compound  space group  case  functional  remark  result
Ag₈In₃  C2/m  -  PBEsol  -  volume 18 Å3/atom
Bi₃As₂Se₂  P-1  -  LDA  -  D(E) averaged from about 0.4 eV below to about 0.4 eV above E_F 0.305 states/eV per atom
Pd₂NiF₈  C2/m  -  HSE06  not the ground state; doubtful: it includes the strain energy of another functional's geometry  E_f -1.5 eV per atom
CrRh₂Co  I4/mmm  neutral rhodium on the chromium site (Rh_Cr), 32-atom supercell, referenced to the pure elements  r2SCAN  -  E_form -0.4 eV
MgLaAu₄Zn₂(10-10)  R-3m  5.1 Å thick film  r2SCAN  -  surface energy per unit area 0.9 J m⁻²
ordered Ga₀.₂₅Al₀.₇₅P₀.₅As₀.₅  Cmm2  neutral phosphorus vacancy (V_P), 32-atom supercell  HSE06  -  computed widest DOS gap near the Fermi level E_F 0.906 eV; computed energy gap between occupied and unoccupied states 0.092 eV; total spin magnetic moment of the cell 1 Bohr magnetons; maximum spin magnetic moment on a single atom 0.171 Bohr magnetons
Sr₃Ga₃N₅  P-1  neutral nitrogen vacancy (V_N) (site 2 of 5), 44-atom supercell, referenced to the pure elements  r²SCAN+D3(BJ)  -  E_form 2.7 eV
1T'-MoTe₂  -  two-dimensional structure, 1 ML  HSE06+D3(BJ)  doubtful: the average over energy may be far from the value at the Fermi level itself, and can even change the other way  D(E) averaged from about 0.2 eV below to about 0.2 eV above E_F 0.107 states/eV per atom
LaYO3  P6/mmm  (10-11) surface, 4.0 Å film  HSE06  -  computed band-gap energy 3.7 eV
WTi₂SiC₄  Pm  phosphorus replacing carbon (P_C) (next to 1 Si, 2 Ti and 1 W), substituted fraction x = 1/16  SCAN+rVV10  doubtful: it includes the strain energy of another functional's geometry  energy of substitution 0.1 eV
Mg₂La₃Ag  C2/m  zirconium replacing lanthanum (Zr_La) (next to 4 Ag, 6 La and 4 Mg), substituted fraction x = 1/12  rev-vdW-DF2  -  D(E) averaged from about 0.4 eV below to about 0.4 eV above E_F 1.053 states/eV per atom
TaW(110)  Fd-3m  9.1 Å thick film  PET-OMat-S (machine-learned potential)  -  surface energy per unit area 2.7 J m⁻²